DFT results

GGA-PBEsol predicts that a (010) thin film of Sr<sub>2</sub>FeTaO<sub>6</sub> (approximately 11 Å thick) (remark: not the ground state) has a VBM depth below vacuum of 4.7 eV.